DFT results

BaAl2Ga2O7 (P63/m) was studied in TPSS (remark: doubtful: it includes the strain energy of another functional's geometry), where its energy of mixing from BaGa4O7 and BaAl4O7 in the P63/m structure equals 20.36 meV/atom.